DFT results

SrYScO4 (Pnma, orthorhombic) by r2SCAN → shear elastic modulus 76 GPa, Young modulus 192 GPa
Ca2OSe (Pmmn, orthorhombic) by r2SCAN → shear elastic modulus 39 GPa, Young modulus 98 GPa